Simulation summary

According to DFT (PBE), Ga2PAs (P-4m2) has a min. optical phonon freq. at Γ (imag. as negative) of 71.40 cm-1.
At the MACE-MPA-0 (machine-learned potential) level, trigonal GeHfO4 (P321) shows a min. optical phonon freq. at Γ (imag. as negative) of -34.50 cm-1.
According to MACE-MPA-0 (machine-learned potential), a 2D slab of ordered W0.5Mo0.5Se2 (biaxial in-plane strain ε = +1%) has a min. optical phonon freq. at Γ (imag. as negative) of 100.9 cm-1.
At the DFT (PBEsol) level, tetragonal KLaTiO4 (P4/nmm) shows a min. optical phonon freq. at Γ (imag. as negative) of 60.61 cm-1.
At the DFT (PBEsol) level, HfO2 (P42/nmc) (+3% biaxial strain in the (001) plane) (remark: doubtful) shows a min. optical phonon freq. at Γ (imag. as negative) of -76.11 cm-1.
At the SevenNet-l3i5 (machine-learned potential) level, orthorhombic Nb2CN (Pmm2) (-2% (100) biaxial strain) shows a min. optical phonon freq. at Γ (imag. as negative) of 147.9 cm-1.
According to DFT-LDA, cubic Ca6BiSbN2 (Fm-3m) has a min. optical phonon freq. at Γ (imag. as negative) of 80.36 cm-1.
According to r2SCAN+rVV10, trigonal HfSeS (P-3m1) ((0001) in-plane biaxial strain of +3%, no out-of-plane cell relaxation) has a min. optical phonon freq. at Γ (imag. as negative) of 13.56 cm-1.